Calculated properties

ZnO (zinc monoxide), O-site Si by DD-RSH-CAM (remark: an unsure finite-size correction; the host's gap may be too wide) => (+4/+6) charge transition level above the VBM 1.58 eV, (+4/+6) charge transition level below the CBM 2.37 eV
MgO (magnesium monoxide), O-site F next to O-site F, charge +1, spin 1/2, about D2h symmetry, nucleus: O with 6 Mg at 2.02 to 2.14 Å, 2.02 Å from the atom with the most spin, mean of 4 alike by DD-PBE0 on HSE06 geometries (remark: this charge is never the stable one; the sign means little, as η is near 1) => ¹⁷O nuclear quadrupole coupling e²Qq/h -0.27 MHz
gaseous Zr(NHMe)4, name: tetrakis(methylamido)zirconium by binary-encounter-Bethe (BEB) theory on G0W0 levels//ωB97X-D3(BJ) (remark: not checked against measurements) => total ionisation cross section σ_ion for 70 eV electrons 29.4 Å², total ionisation cross section σ_ion for 100 eV electrons 28.5 Å², total ionisation cross section σ_ion for 200 eV electrons 22.5 Å², total ionisation cross section σ_ion for 500 eV electrons 13.2 Å², total ionisation cross section σ_ion for 1000 eV electrons 7.96 Å²
ZnSe (zinc monoselenide), selenium vacancies, in the q = +2 charge state by HSE06 (partly with r2SCAN force constants) + T-matrix (remark: not checked against measurements; the defect's scattering is probably a little low; a charged defect's resonance can depend on the cell's size; a lower structure may have been missed; this charge state may not be the stable one) => lowest frequency of resonant phonon scattering, identified from phase shifts, sharp or broad 3.0 THz
interstitial hydrogen near the Al2O3/Ge(001) heterointerface, 6.8 Å deep on the Ge side of interface 2, lower Ge(001)/Al2O3, 2 Ge bonds at q = +1, 1 Ge bonds at q = -1 by HSE06 hybrid DFT (remark: one site in one model; shallow levels aren't counted) => equilibrium trap charge state with E_F at E_v of Ge 1 e, q at E_F = E_CBM of Ge -1 e
amorphous oxide with a metal composition of In:Ga:Zn = 1:4:1, O atom (bonded to 1 Ga and 2 Zn; 3.02 Å from the defect) at an O vacancy (charge +2; the missing O was bonded to 1 In, 1 Ga and 1 Zn; nearest metals Ga at 2.4 Å, Zn at 2.6 Å, In at 2.6 Å, Ga at 2.8 Å and Ga at 2.9 Å) by r2SCAN meta-GGA (remark: not checked against measurements; a learned potential made the glass; without the cell's charged background, about 0.2 eV higher per unit of positive charge; with the core hole its sign may differ) => O 1s binding energy shift in the initial-state approximation, relative to the O mean in the pristine film -0.24 eV, defect-induced initial-state shift in the O 1s binding energy of the same atom 0.20 eV
H_i defect in amorphous In-Al-Zn oxide, cation ratio In:Al:Zn = 3:1:2, mean over samples, E_F = E_CBM, vs. ½H2 by DD-PBE0 (remark: a learned potential made the glass; not checked against measurements) => formation energy E^f[X^q] of the lowest-energy site, q = +1 -0.74 eV, ΔE_f(q = -1) at the lowest-energy site, with q = -1 limited to the hydride 0.34 eV
Si–Ge bond cleavage in SiH3-GeH3 (a cluster model of SiGe) by aqueous F⁻ in the presence of NH4⁺, associative route in 1 M pre-associated etchant with 3 extra explicit solvent waters by r2SCAN-D4/SMD//B3LYP-D4 (remark: this method missed its lab check; no saddle was found, so a constrained structure stands in for it) => free energy of the second transition state (Si–Ge bond breaking) relative to the isolated reactants at 25 °C 72.2 kJ mol⁻¹, Gibbs free energy of TS3 (Si-O bond formation) relative to the separated reactants at 25 °C 74.7 kJ mol⁻¹
amorphous In-Ga-Zn oxide (In:Ga:Zn = 1:3:6), Zn atom (bonded to 4 O at 1.92 to 1.99 Å), defect-free, quenched sample 5 by LAK on r2SCAN geometries (remark: such values missed their lab check; a learned potential made the glass) => ⁶⁷Zn quadrupole coupling C_Q (eQV_zz/h) -18.6 MHz
product complex for the gas-phase ligand-exchange reaction MoH2(O)Cl2 + AlH3 → MoH3(O)Cl + AlH2Cl, S = 0 by r2SCAN-D4//ωB97X-D3(BJ) (ωB97X-V for some structures) (remark: not checked against measurements) => enthalpy at 298 K with respect to the infinitely separated reactants -215.4 kJ mol⁻¹
reaction Ru(Me-amd)2(CO)2* → Ru(Me-amd)(CO)2* + Me-amd* on Ru(0001) precovered with 1.3 Me-amd per nm², 1.59 nm² cell, Me-amd: N,N'-dimethylacetamidinate by RPBE//rev-vdW-DF2 (remark: the search may have missed a lower arrangement of the layer) => reaction barrier measured from the adsorbed reactant 0.31 eV, energy of the activated complex relative to the reactant in the gas phase 0.26 eV
uncoated rutile-phase SnO2(110), ordered monolayer of the thiol C11H25NS (R-SH → RS* + H*, R = 11-aminoundecyl, H* on a surface anion), molecular coverage 2.33 nm⁻², 1 per periodic cell by r2SCAN+rVV10 on rev-vdW-DF2 geometries (remark: this kind of calculation missed its lab check; sensitive to the slab's thickness; such changes were mostly too negative) => change in work function after coating, taken as the vacuum-level step with band bending neglected -1.83 eV
(10-10) face of AlN whose topmost Al atoms each carry one OH and whose topmost N atoms each carry one H, band of the rock of CH3 bonded to N (mixed with the antisymmetric N-C stretch of CH3 bonded to N; the 3rd highest in wavenumber of 3 such; 6 modes per cell) at the reacting site after the step O-H* + Hf(NMe2)4 → O-Hf(NMe2)3* + HNMe2, simulation cell of 0.9 nm² by rev-vdW-DF2 (remark: not checked against measurements; the product may have lower forms) => IR band intensity per simulation cell (electric field along the surface normal) 8.8 km/mol
substitutional Rh replacing one Si atom in the outermost plane of the Si-terminated hexagonal MoSi2(10-11) surface by BEEF-vdW on rescaled rev-vdW-DF2 geometries (remark: the same calculation in rev-vdW-DF2 missed its lab check on pure metals) => E_f(Rh_Si) with respect to solid Rh and Si 0.60 eV, E_segr from a like site at 4.5 Å depth to this site (negative if exothermic) -0.87 eV
Zn2SnO4 (P4122) with substitutional Ta_Sn on 6.25% of Sn sites, 7.7×10²⁰ /cm³, periodic dopants in the neutral charge state, lattice vectors of the r2SCAN-relaxed undoped host, spin-orbit effects omitted by LAK on r2SCAN geometries (remark: the same calculation in HSE06 missed its lab check) => Fermi energy E_F above the valence-band maximum (VBM) 3.255 eV, shift of the absorption edge to higher energy 0.985 eV, electron optical effective mass 0.407 m0, ω_p (unscreened) 1.62 eV
aqueous conversion of [Ru(H2PO4)(OH)3(H2O)2] (octahedral, triplet, ligand bound by 1 phosphoryl O, protonated at phosphoryl O ×2) to [Ru(H2PO4)(OH)3(H2O)] (trigonal bipyramidal, singlet, ligand bound by 1 phosphoryl O, protonated at phosphoryl O ×2), balanced by liquid water; ligand, in any protonation state: phosphate by ωB97M-V/SMD//B3LYP-D4 with no outer waters (remark: not checked against measurements) => Gibbs energy change under standard-state conditions at 25 °C -3.3 kJ mol⁻¹